1. isolated O⁰–F⁰ atom pair, stationary F atom bombarded by O at the stated lab energy, classical treatment, repulsive wall only, lowest state found: scalar-relativistic r²SCAN (remark: not checked against measurements; the basis may hold a barely bound electron too tightly) nuclear stopping cross section (at 184 eV) 121 eV Å², nuclear stopping cross section (at 553 eV) 205 eV Å², nuclear stopping cross section (at 1842 eV) 296 eV Å², nuclear stopping cross section (at 5526 eV) 312 eV Å²
2. the reaction Al(acac)* → Al* + acac* on Al-terminated θ-CuAl2(001) precovered with 10.9 O per nm², 1.46 nm² cell, acac: acetylacetonate: harmonic transition-state theory on rev-vdW-DF2 (remark: this method missed its lab check on clean surfaces' barriers; the surface itself rearranges; the layer has a lower arrangement that the search missed; the saddle has no imaginary mode on a rigid slab; counts from the reactant's rearranged layer; the top may be too high, as its layer is in a higher form than the reactant's; may include a further rebuilding of the surface; the barrier may be too low, as DFT didn't follow the whole path) log10 of the backward rate constant in s⁻¹ (300 °C, per site at unit coverages) -9.1